transition-state theory on optB88-vdW//r²SCAN+rVV10 run on clean W(110), SiH3(NSi2H6) adsorbed on a full inhibitor layer of (dimethylamino)trimethylsilane (bound by SiMe3(NMe2) → SiC5H14N* + ½ H2; 2.0 per nm²), cell footprint 1.48 nm², gas pressure set to 10 Pa (remark: not checked against measurements; the inhibitors move aside, over an unknown barrier; with estimated vibrations) finished: log10 of the equilibrium fractional coverage by the intact molecule, ignoring reactions (250 °C) = 0.0
transition-state theory on ωB97M-V//r²SCAN+rVV10 run on amorphous Si3N4 with 4.3 NH2 and 4.3 NH per nm², carrying the product of N-H* + Ru(EtCp)2 → N-Ru(EtCp)* + EtCpH, H2 adsorbed, cell footprint 1.16 nm², gas pressure set to 10 Pa (remark: not checked against measurements; one patch of a glass that a learned potential made; the precursor's own reaction is doubtful; the slab has a lower form) finished: log10 of the equilibrium fractional coverage by the intact molecule, ignoring reactions (250 °C) = -7.2
transition-state theory on rev-vdW-DF2//r²SCAN+rVV10 run on non-crystalline SiO2 with 4.1 surface OH groups per square nanometer, bis(ethylcyclopentadienyl)ruthenium adsorbed on a full inhibitor layer of butyltrihydroxysilane (bound by Si(nBu)(OH)3 + H* → SiC4H11O2* + H2O; 2.8 per nm²), cell footprint 1.45 nm², gas pressure set to 10 Pa (remark: not checked against measurements; one patch of a glass that a learned potential made; the slab has a lower form; with estimated vibrations) finished: log10 of the equilibrium fractional coverage by the intact molecule, ignoring reactions (250 °C) = -7.8
transition-state theory on optB88-vdW//r²SCAN+rVV10 run on ruthenium (0001) surface with an ordered (2×2) oxygen adlayer in hcp hollows at 1/4 monolayer coverage, MoO2Cl2 adsorbed, cell footprint 1.01 nm², gas pressure set to 10 Pa (remark: not checked against measurements) finished: log10 of the equilibrium fractional coverage by the intact molecule, ignoring reactions (250 °C) = 0.0
transition-state theory on rev-vdW-DF2//r²SCAN+rVV10 run on amorphous Al2O3 with 7.2 OH per nm², bis(ethylcyclopentadienyl)ruthenium adsorbed on a full inhibitor layer of butylphosphonic acid (bound by BuPO3H2 + OH* → PC4H10O3* + H2O; 5.4 per nm²), 1.11 nm² cell, gas at 10 Pa (remark: not checked against measurements; one patch of a glass that a learned potential made; the reference layer relaxed to a lower form; the slab has a lower form; with estimated vibrations) finished: log10 of the equilibrium fractional coverage by the intact molecule, ignoring reactions (250 °C) = -8.8
transition-state theory on r²SCAN+rVV10 run on TiN (100), bare, RuO4 adsorbed on a full inhibitor layer of acetylacetone (enol) (bound by Hacac → C5H7O2* + ½ H2; 3.4 per nm²), cell footprint 1.78 nm², gas pressure set to 10 Pa (remark: not checked against measurements; each molecule is taken to wait as the bound ion; it binds more strongly between the inhibitors; its electronic state is in doubt; the adsorbed precursor is ionized, so this holds only at about one per cell; with estimated vibrations) finished: log10 of the equilibrium fractional coverage by the intact molecule, ignoring reactions (250 °C) = 0.0